formula & space group & theory & average volume per atom [Å³ per atom] \\
\hline
HgO2Zn & R-3m & DFT-HSE06 & 13.7 \\